First-principles data

Formula  System  Method  Remark  Result
amorphous InGaZnO4  Ga atom (bonded to 5 O; to 4 O without the defect; 3.57 Å from the defect) at interstitial H (charge -1; as H on metal; nearest metals Zn at 1.7 Å, Ga at 1.7 Å, Ga at 3.1 Å, In at 3.4 Å and In at 3.4 Å)  r2SCAN  such values missed their lab check; a learned potential made the glass; usually not the lowest form at this charge; includes a lasting rearrangement of the glass  gallium-71 quadrupolar coupling C_Q -15.2 MHz; electric-field-gradient (EFG) asymmetry η 0.75
electron-impact fragmentation of RuH(CO)4 gas into the cation Ru(CO)4⁺ and the atomic anion H⁻  -  ωB97M-V//ωB97X-D3(BJ)  not checked against measurements; far from the other functionals  thermodynamic threshold energy at 0 K 8.80 eV